Computed values

HSE06 predicts that F incorporated on the O sublattice complexed with N incorporated on the O sublattice in cubic Y2O3 (charge +1, spin 1/2, about C1 symmetry, nucleus: Y with 4 O at 2.16 to 2.30 Å, 1 N at 2.31 Å and 1 F at 2.53 Å, 2.31 Å from the atom with the most spin) (remark: the isotropic part lacks core polarization) has an isotropic hyperfine constant a of yttrium-89 of 8.39 MHz and an anisotropic ⁸⁹Y hyperfine parameter b (A∥ = a + 2b) of -0.20 MHz.

RPBE//r2SCAN+rVV10 gives the etch step (*NH)Si(CH3)3 + HF(g) → *NH2 + SiF(CH3)3(g) (HF breaking the last Si-N back bond) on α-cristobalite SiO2(101) with 4.9 single silanols per nm² (1.63 nm² cell) (remark: r2SCAN+rVV10 missed its lab check on barriers; a higher saddle may lie on the way; the saddle covers only a later part of the step; the saddle covers only part of the step) an activation energy of the reverse reaction starting from the adsorbed products of 1.19 eV.

HSE06 gives an N atom (bonded to 1 H at 1.01 Å, 1 Al at 1.91 Å and 2 Ga at 1.96 to 1.97 Å; bonded to the added H; 6.1 Å into the Al0.25Ga0.75N from the interface at the N face (000-1) of Al0.25Ga0.75N) at interstitial H (charge +1; 5.1 Å into the Al0.25Ga0.75N from the interface at the N face (000-1) of Al0.25Ga0.75N) in a stack of polar-oriented Al0.25Ga0.75N with Si3N4 overlayers (remark: one small model of the interface) a ground-state intrinsic atomic orbital charge q_IAO of N of -0.84 e.

ωB97M-V/SMD//B3LYP-D4 gives the third transition state in the aqueous cleavage of the Ge-O bond of GeF3-OSi(OH)3 (a cluster model of a silicate of Ge) by H3PO4 (3 further explicit waters, etchant at 1 mol/L, associative path; at this point: Ge-O forms) a Ge(central)–O(leaving) Wiberg index of 0.68, an IAO net charge q(Ge) of the central atom of 1.88 e, an IAO partial charge of the leaving oxygen atom of -0.98 e and a Wiberg index for the partially formed Ge-O bond of 0.04.

r2SCAN on HSE06 geometries predicts that B incorporated on the Ga sublattice complexed with Li incorporated on the Ga sublattice in GaN (gallium nitride) (q = -1, S = 1/2, approximately C1 symmetry) has a total spin population on the B atoms of -0.01 electrons, a total spin population on the Ga atoms of -0.01 electrons, a total spin population on the Li atoms of 0.01 electrons and a total spin population on the N atoms of 1.01 electrons.

r2SCAN+rVV10//rev-vdW-DF2 predicts that loss of one Cl atom from adsorbed AlClI to the surface, forming AlI* and Cl*, on Al-terminated Ni2Al3(10-11) (remark: the same calculation in rev-vdW-DF2 missed its lab check) has a barrier height from the adsorbed reactant to the transition state of 0.18 eV.

LAK on r2SCAN+rVV10 geometries predicts that Nb-doped 2H-MoTe2 (P63/mmc) with 4.17% of Mo sites substituted (5.4×10²⁰ cm⁻³) (layered bulk, neutral dopants in a periodic supercell, undoped r2SCAN+rVV10 lattice parameters, without SOC) (remark: the same calculation in HSE06 missed its lab check) has an optical mass for E ∥ c in the rigid-band model of the undoped crystal at matched hole density of 1.98 m_e and a conductivity effective mass perpendicular to c for the undoped host with rigid bands at the same hole concentration of 0.984 m_e.

transition-state theory with Eckart tunneling on ωB97M-V//ωB97X-D3(BJ) gives the gas-phase abstraction Mo((CH3)3CN)2Cl2 + H → Mo((CH3)3CN)2Cl + HCl (remark: not checked against measurements; overstated, as the saddle lies below the reactants) a common logarithm of the high-pressure limiting rate coefficient in cm³ molecule⁻¹ s⁻¹ at 100 °C of -9.6, a common logarithm of the high-pressure limiting rate coefficient in cm³ molecule⁻¹ s⁻¹ at 200 °C of -9.9, a common logarithm of the high-pressure limiting rate coefficient in cm³ molecule⁻¹ s⁻¹ at 300 °C of -10.0 and a common logarithm of the high-pressure limiting rate coefficient in cm³ molecule⁻¹ s⁻¹ at 400 °C of -10.1.

r2SCAN+rVV10 gives an m-ZrO2 (-101) slab in vacuum (P21/c, 8 cation layers) (NH3 uptake: 3 per 35 Å² per face) (remark: the same calculation in HSE06 missed its lab check; sensitive to the arrangement of H; the k-mesh can miss a band edge) an ionisation potential from the bulk valence band maximum averaged over the two faces of 4.35 eV.

HSE06 ΔSCF on r2SCAN+rVV10 geometries predicts that a C atom (in a molecule with no bond to the surface; bonded to 3 H and C; one of 2 alike) of intact adsorbed 3-hexyne on hydroxylated alpha-phase Al2O3 (0001) with 15.3 × 10¹⁴ bridging OH groups per cm² (adsorbed at a surface density of 0.73 × 10¹⁴ per cm²) (remark: not checked against measurements) has a core-level C 1s binding-energy shift (relative to C bonded to 3 H and C in gaseous hexyne) of -0.96 eV.

transition-state theory on r2SCAN+rVV10 predicts that a single Bi adatom on Re(0001) (remark: this method missed its lab check on barriers) has a surface-diffusion hop rate per path, lowest-barrier direction, 25 °C of 6.1e+09 s⁻¹ and a surface-diffusion hop rate per path, lowest-barrier direction, 100 °C of 1.7e+10 s⁻¹.

HSE06 gives interstitial Ta in beta-Si3N4 (P63/m) (net spin 1 μB at charge 0 and 0 μB at charge -1, in a metastable form at charge -1) (remark: one charge is never the lowest (negative U)) an acceptor ionization energy (0/-) of 5.22 eV and a (0/-) thermodynamic transition level below the conduction band edge of 0.55 eV.